DFT results

| crystal | symmetry | case | functional | largest displacement magnitude among host-lattice atoms [Å] |
|---|---|---|---|---|
| SrLaGa2 | P-1 | neutral Sr interstitial, 32-atom cell | r2SCAN meta-GGA | 0.537 |